DFT results

We ran r2SCAN on r2SCAN+rVV10 geometries on a C atom (in C4H10Al; bonded to 3 H and C; 3.3 Å above the adsorbate-free surface's top heavy atom) of reacted AlEt3 (split into C4H10Al (on Mo) and C2H5 (on Mo)) on bare Mo(110) (coverage 0.89 per nm²) (remark: other products may be lower) and found that its Bader charge of C (ground state) is 0.01 e, its Bader charge of C (with the core hole, counting its charge) is -1.08 e and its adsorbate's gain of Bader electrons with the core hole (which overstates the charge transfer) is 0.61.